Simulation summary

HSE predicts that NbMo3Al4 in I4mm has a density of states within about 0.4 eV of the Fermi level of 0.475 states/eV per atom, a shear modulus (Hill average) of 93.79 GPa, a Young's modulus (Hill average) of 238.1 GPa, a highest zone-centre vibration of the computed cell of 363.8 cm⁻¹, an energy of mixing from MoAl and NbAl in the P4/nmm structure of 18.00 meV/atom and a Poisson's ratio (Hill average) of 0.270.
HSE predicts that a neutral vacancy on the copper sublattice (VCu) in Zr4NiCu in P4/mcc, #124 (cell size N_atoms = 24) has a density of states within about 0.4 eV of the Fermi level of 0.864 states/eV per atom.
HSE gives MoSi7C8 in I-4m2, #119 a density of states within about 0.4 eV of the Fermi level of 0.017 states/eV per atom and a largest spin moment on one atom of 1.166 μB.
optB88-vdW gives a substitutional niobium impurity at the titanium site (NbTi) (next to 9 Pd and 5 Ti) in Ti3Pd5 in P4/mmm, #123 (1 out of 12) a density of states within about 0.4 eV of the Fermi level of 0.803 states/eV per atom.
HISS gives a neutral Cu-on-Pd antisite (site 1 of 3) in Pd3CuO6 in R3 (40-atom cell) a density of states within about 0.4 eV of the Fermi level of 0.310 states/eV per atom.
HSE predicts that a neutral N vacancy (next to 4 Hf and 2 Ti) in HfZrTi2N4 in P4/mmm (32-atom cell) has a density of states within about 0.4 eV of the Fermi level of 0.345 states/eV per atom.
GGA-PBEsol gives I substituting for Se (site 3 of 3) in a sheet of VPtSe3Te (16.7% I) a density of states within about 0.4 eV of the Fermi level of 0.449 states/eV per atom, a spin polarisation near the Fermi level of 16.79 %, a net spin moment of the cell of 1.056 μB and a largest spin moment on one atom of 0.596 μB.
GGA-PBEsol gives Pd5Ag2Au in Cmmm, #65 a density of states within about 0.4 eV of the Fermi level of 0.898 states/eV per atom, a shear modulus (Hill average) of 50.62 GPa, a Young's modulus (Hill average) of 138.6 GPa, a highest zone-centre vibration of the computed cell of 211.4 cm⁻¹, an energy of mixing from Pd5Ag3 and Pd5Au3 in the Cmmm structure of -2.901 meV/atom and a Poisson's ratio (Hill average) of 0.369.
BEEF-vdW gives a substitutional aluminum impurity at the arsenic site (AlAs) in Pd5CuAs in P4/mmm, #123 (1 out of 4) a density of states within about 0.4 eV of the Fermi level of 0.626 states/eV per atom.
r²SCAN predicts that a neutral W vacancy (site 5 of 6) in HfTiW14 in Cmmm (32-atom cell) has a density of states within about 0.4 eV of the Fermi level of 0.568 states/eV per atom.
HSEsol predicts that Ta2WV3C6 in C2/m, #12 has a density of states within about 0.4 eV of the Fermi level of 0.356 states/eV per atom.
r²SCAN predicts that AuAg4Sn in Pm, #6 has a density of states within about 0.4 eV of the Fermi level of 0.236 states/eV per atom.
rSCAN predicts that Ti3Ni4 in R-3, #148 has a density of states within about 0.4 eV of the Fermi level of 0.795 states/eV per atom.
r²SCAN gives a substitutional gallium impurity at the germanium site (GaGe) (next to 4 Si) in Sn3Ge2Si7 in Cm, #8 (1 out of 6) a density of states within about 0.4 eV of the Fermi level of 0.074 states/eV per atom.
r²SCAN predicts that a neutral Y vacancy (13-fold site) in Y8Te in P-62m (27-atom cell) has a density of states within about 0.4 eV of the Fermi level of 1.180 states/eV per atom.
HSE gives TiCu2Al in Fm-3m a density of states within about 0.4 eV of the Fermi level of 0.281 states/eV per atom.
r²SCAN gives a substitutional tungsten impurity at the titanium site (WTi) (site 2 of 2) in Ti4SnC2P in P-6m2, #187 (1 out of 16) a density of states within about 0.4 eV of the Fermi level of 0.361 states/eV per atom.
AM05 predicts that C40 TaSi2 in P6_422, #181 has a density of states within about 0.4 eV of the Fermi level of 0.311 states/eV per atom.
r²SCAN gives a substitutional arsenic impurity at the germanium site (AsGe) (next to 2 Ge and 2 Si) in Sn3Ge4Si5 in Pm, #6 (1 out of 8) a density of states within about 0.4 eV of the Fermi level of 0.131 states/eV per atom.
MS-PBEl gives a substitutional palladium impurity at the copper site (PdCu) in Sc3Cu2Zn in P4/mmm, #123 (25% Pd-doped) a density of states within about 0.4 eV of the Fermi level of 0.696 states/eV per atom.
MS-B86bl gives Ta2W2SSe7 in P3m1 a density of states within about 0.4 eV of the Fermi level of 0.354 states/eV per atom.
HSE predicts that Hf6Zr2Mn in P-62m, #189 has a density of states within about 0.4 eV of the Fermi level of 0.890 states/eV per atom.
HISS gives Zr3Ti5N8 in F222, #22 a density of states within about 0.4 eV of the Fermi level of 0.324 states/eV per atom.
HSEsol predicts that a neutral vacancy on the gold sublattice (VAu) (8-fold site) in Y4Au3Zn in P4/mmm, #123 (cell size N_atoms = 32) (remark: doubtful) has a density of states within about 0.4 eV of the Fermi level of 0.469 states/eV per atom.
GGA-PBEsol predicts that a neutral Mg-on-Pd antisite (site 3 of 4) in Mg2Pd9In in P4/mmm (24-atom cell) has a density of states within about 0.4 eV of the Fermi level of 0.730 states/eV per atom.
r²SCAN gives IrIn8O8 in I4/mmm, #139 a density of states within about 0.4 eV of the Fermi level of 0.263 states/eV per atom, a spin polarisation near the Fermi level of -25.97 % and a largest spin moment on one atom of 0.047 μB.
r2SCAN+rVV10 predicts that a neutral vacancy on the barium sublattice (VBa) (9-fold site) in Ba3LaFe2O9 in P-3m1, #164 (cell size N_atoms = 30) has a density of states within about 0.4 eV of the Fermi level of 0.153 states/eV per atom, a spin polarisation near the Fermi level of -17.56 %, a net spin moment of the cell of 12.02 μB and a largest spin moment on one atom of 2.522 μB.
r²SCAN gives Fe2Co2Pd4AsP3 in Fmm2, #42 a density of states within about 0.4 eV of the Fermi level of 0.589 states/eV per atom, a shear modulus (Hill average) of 58.06 GPa, a Young's modulus (Hill average) of 157.5 GPa, an energy of mixing from FeCoPd2P2 and FeCoPd2As2 in the P-4m2 structure of 14.56 meV/atom, a Poisson's ratio (Hill average) of 0.356 and a longitudinal speed of sound in a polycrystal of 5.419 km/s.
GGA-PBEsol gives Sr2Au2Al in Fdd2 a density of states within about 0.4 eV of the Fermi level of 0.585 states/eV per atom.
HSE predicts that CrV2S4 in P-1, #2 has a density of states within about 0.4 eV of the Fermi level of 0.096 states/eV per atom and a largest spin moment on one atom of 2.780 μB.
GGA-PBEsol gives a neutral Cu vacancy (6-fold site) in CuFeSe2 in P-42m (32-atom cell) a density of states within about 0.4 eV of the Fermi level of 0.425 states/eV per atom, a net spin moment of the cell of 0.000 μB and a largest spin moment on one atom of 2.815 μB.
optB88-vdW gives a substitutional phosphorus impurity at the titanium site (PTi) in CaTi2O4 in Cmcm, #63 (25% P-doped) a density of states within about 0.4 eV of the Fermi level of 0.268 states/eV per atom.